Simulation summary

Within r2SCAN, YIn2AlN4 (C2/m) is found to have a density of 6.855 g/cm³, a mean distance to the nearest neighbour of 2.217 Å, a lattice constant a of 10.70 Å, a lattice constant b of 3.258 Å, a lattice constant c of 5.670 Å and a β of the conventional cell of 100.1 °.
Li5SbO4 (C2/m) was studied in r2SCAN, where its density equals 3.329 g/cm³, its mean distance to the nearest neighbour equals 1.981 Å, its lattice constant a equals 4.756 Å, its lattice constant b equals 9.953 Å, its lattice constant c equals 4.724 Å and its β of the conventional cell equals 100.4 °.
Within r2SCAN, the scandium silver rhenium selenide Sc3Ag3ReSe8 (R-3m) is found to have a density of 6.138 g/cm³, a mean distance to the nearest neighbour of 2.678 Å, a lattice constant a of 7.673 Å, a lattice constant c of 20.32 Å and a mean distance from the Re site to its 6 nearest neighbours of 2.587 Å.
Within r2SCAN, In4GeBi2Te (I-42m) is found to have a density of 6.279 g/cm³, a mean distance to the nearest neighbour of 2.748 Å, a lattice constant a of 6.571 Å, a lattice constant c of 13.20 Å and a mean distance from the Bi site to its 4 nearest neighbours of 2.900 Å.
neptunium diarsenide (Cmce) was studied in PBEsol, where its density equals 10.52 g/cm³, its mean distance to the nearest neighbour equals 2.726 Å, its lattice constant a equals 5.596 Å, its lattice constant b equals 5.541 Å, its lattice constant c equals 15.76 Å and its mean distance from the As site to its first shell of neighbours equals 3.004 Å.
Within PBEsol, the gadolinium cobalt lead silicide GdCoPbSi2 (Aem2) is found to have a density of 8.590 g/cm³, a mean distance to the nearest neighbour of 2.406 Å, a lattice constant a of 6.288 Å, a lattice constant b of 6.091 Å and a lattice constant c of 9.681 Å.
Within r2SCAN, the Hf-Ta-Fe compound HfTa2Fe3 (P4/mmm) is found to have a density of 13.29 g/cm³, a mean distance to the nearest neighbour of 2.649 Å, a lattice constant a of 3.081 Å, a lattice constant c of 9.316 Å and a mean distance from the Hf site to its 8 nearest neighbours of 2.744 Å.
Within r2SCAN, Mg2ZnHg9S6Te6 (Cm) is found to have a density of 6.712 g/cm³, a mean distance to the nearest neighbour of 2.568 Å, a lattice constant a of 7.599 Å, a lattice constant b of 13.15 Å, a lattice constant c of 14.47 Å and a β of the conventional cell of 100.1 °.